DFT results

Ta2AlC [P6_3/mmc], interstitial N atom (N(i)), at 1 bar N2, assuming no compound formation by PBEsol on rescaled r2SCAN geometries (remark: not checked against measurements; beyond the dilute limit, so only a formal value) => log10 of the solubility in N atoms per host atom (100 °C) 15.8, log10 of the solubility in N atoms per host atom (400 °C) 6.4, log10 of the solubility in N atoms per host atom (800 °C) 2.2